According to r²SCAN+rVV10, the band of the bend of CH bonded to two C and Hf (the 5th highest in wavenumber of 6 such; 4 modes per cell) at the reacting site after the step O-H* + HfCp2Me2 → O-Hf(C5H5)2Me* + CH4 on Q³ α-cristobalite SiO₂(101) surface (4.9 SiOH nm⁻²) (1.6 nm² per periodic cell) (remark: such values missed their lab check in r2SCAN+rVV10; the product may have lower forms) has an intensity-weighted average harmonic wavenumber of 928 1/cm and a vibrational wavenumber in the harmonic approximation with hydrogen exchanged for deuterium of 734 1/cm.